Computed values

formula & symmetry & method & result \\
\hline
EuCu4As2 & R-3m & DFT-r2SCAN & bulk modulus B0 91 GPa \\
Sc₄IrCu₃ & P4/mmm & DFT-r2SCAN & principal component of the electric field gradient at the scandium site 1.17 ×10²¹ V/m²; η of the EFG at Sc 0.61; magnitude of e²qQ/h at the Sc site 6.21 MHz; highest-frequency Sc NQR line 1.28 MHz \\